When Li2AgCdC8 (P-6m2, no. 187) is calculated with r2SCAN, the theoretical density is 3.72 g cm⁻³, the cohesive energy is 5.65 eV per atom and the Fermi-level density of states is 0.257 per eV per atom.